First-principles data

hexagonal IrNi5 (space group #189), at 4 gigapascals
functional: HSE06
DOS within ~0.2 eV of E_F: 0.312 states/eV per atom
spin polarization around the Fermi energy: -25.69 %
maximum local spin moment: 1.022 Bohr magnetons

cubic H8N2ClF (space group #216)
functional: HSE06+BSE
binding energy of the first direct exciton: 1.026 eV
E_opt (first bright exciton): 6.061 eV
index of refraction n at a wavelength of 589 nm accounting for electron-hole attraction: 1.666

rhombohedral InSnPS6 (space group #146), lattice fixed to that of BiSnPS6
functional: r2SCAN
average nearest-neighbour interatomic distance: 2.349 angstrom
mean distance d_avg of the 6 nearest atoms from the In site: 2.714 angstrom

tetragonal UBiTe (space group #129)
functional: mBEEF
calculated energy gap: 0.00 eV

argyrodite Li6PO5Cl
functional: SevenNet-0 (machine-learned potential)
ΔH_f: -2.21 eV/atom

monoclinic Ir7NiGe4 (space group #12)
functional: optPBE-vdW
DOS within ~0.4 eV of E_F: 0.644 states/eV per atom

tetragonal Mg2ZnSe2Te (space group #119)
functional: PBEsol
ΔH_f: -0.86 eV/atom

Ca2GaTaO6 (space group I4/m)
functional: PBEsol
remark: without LO-TO splitting
maximum zone-center phonon frequency (no LO-TO splitting): 848 cm⁻¹